Computed values

calcite-type aluminum orthoborate | HSE06 (remark: without LO-TO splitting) | highest Γ-point phonon frequency: 1285 cm-1
Ti4CuAu3 (Pmm2, no. 25), neutral vacant Cu site | LDA | vacancy-induced Δμ_tot: 0.00 Bohr magnetons
Ag7Hg4AlSn3TcTe8Se8 (P1, no. 1) | r2SCAN+rVV10 | maximum atomic magnetic moment μ_max: 3.18 Bohr magnetons | magnetization: 0.06 T
Mg2HgSn3I12 (P-1), (1-11) surface | r²SCAN | surface energy σ: 0.08 J/m^2
MnPd2 (Pnma, no. 62) | r²SCAN | mean formation energy of a set of vacancies: 1.52 eV
germanium ditelluride (P-3m1, no. 164) | HSE06 | calculated bandgap energy: 0.00 eV; vs measured: GeTe2 (phase not stated): optical gap 0.81 eV (film, annealed at 160 °C, partly crystallised, Tauc plot)
ZrPb2 (P6222, no. 180), (11-21) surface plane | RPBE | nitrogen adsorption energy calculated with the RPBE functional: -1.48 eV
Pr2CI2 (P-3m1, no. 164), (0001) surface plane | r2SCAN+rVV10 (remark: 4f levels left out) | ionisation energy: 5.66 eV
TiFeCoAl (F-43m, no. 216) | r²SCAN | shear modulus: 149 GPa | Young's modulus: 361 GPa
NaScZr2N4 (R-3m), neutral N vacancy | PBEsol | vacancy-induced Δμ_tot: 0.00 Bohr magnetons
Bi4O7 (P-1, no. 2) | DD-r2SCANH with spin-orbit coupling | smallest vertical gap relative to the band gap Eg, both from DD-r2SCANH: 0.15 eV
Cu5Sn4 (Pmm2, no. 25) | r²SCAN | bulk modulus K: 94 GPa